DFT results

r2SCAN meta-GGA gives Sc3MnZn2 in P4/mmm a DOS at the Fermi level of 0.98 per eV per atom.
r2SCAN meta-GGA gives Al2ZnPt2RhZr3 in No. 38 a DOS at the Fermi level of 0.59 per eV per atom.